Task: estimate the GGA-PBEsol result for BaPtAuGe2 (space group I-4m2) (remark: without LO-TO splitting).
Answer: maximum zone-center phonon frequency (no LO-TO splitting) 187 cm⁻¹

Task: estimate the r²SCAN result for BaSr2InO (space group P4/mmm).
Answer: a-axis lattice constant 5.202 Å, unit cell dimension c 5.518 Å, density 4.931 g cm⁻³ and ⟨dNN⟩ 2.848 Å